DFT results

formula, space group, case, theory, remark, result
monoclinic HfO2, P21/c, "C on O's site next to interstitial H, on the O site with 3 Hf neighbours at a mean 2.08 Å, net spin 0 μB at charge +1 and 1 μB at charge 0", DD-r2SCAN, it has rearranged away from the named sites; a lower electronic state was found; one charge is never the lowest (negative U); the host also self-traps holes; such values missed their lab check, "vertical optical emission energy, defect to valence band, charge 0 before capture 1.08 eV"
beta-silicon nitride, -, "substitutional Ti on the Si site, net spin 0 μB at charge 0 and 1 μB at charge -1", DD-r2SCAN, such values missed their lab check, "vertical transition energy for radiative electron capture, initial charge state 0 2.14 eV; vertical defect-to-conduction-band transition energy, initial charge -1 3.77 eV; vertical optical emission energy, defect to valence band, charge -1 before capture 3.18 eV; E_abs for hole photoemission to the valence band from q = 0 (vertical) 4.81 eV"
diamond cubic silicon, Fd-3m, "Se–Se complex (Se_Si–Se_Si), net spin 1 μB at charge +1 and 0 μB at charge 0", DFT (r2SCAN), depends on the cell's size; such energies were too low in their lab check, "vertical transition energy for radiative electron capture, initial charge state +1 0.11 eV; vertical defect-to-conduction-band transition energy, initial charge 0 0.13 eV; vertical optical emission energy, defect to valence band, charge 0 before capture 0.64 eV; E_abs for hole photoemission to the valence band from q = +1 (vertical) 0.67 eV"
4H-silicon carbide, P63mc, "substitutional B on the C site, on the quasi-cubic site of C, net spin 1 μB at charge 0 and 0 μB at charge -1", DD-r2SCAN, such values missed their lab check, "vertical transition energy for radiative electron capture, initial charge state 0 2.32 eV; vertical defect-to-conduction-band transition energy, initial charge -1 3.10 eV; vertical optical emission energy, defect to valence band, charge -1 before capture 0.40 eV; E_abs for hole photoemission to the valence band from q = 0 (vertical) 1.18 eV"
m-zirconium dioxide, -, "substitutional Rh on the Zr site, net spin 1 μB at charge -2 and 0 μB at charge -3", DD-r2SCAN, one charge is never the lowest (negative U); such values missed their lab check, "vertical transition energy for radiative electron capture, initial charge state -2 0.59 eV; vertical defect-to-conduction-band transition energy, initial charge -3 2.44 eV"